Calculated properties

Within r2SCAN+rVV10, the (310) surface of CsSrH3 [Pm-3m] is found to have a surface energy per unit area of 0.46 J m-2.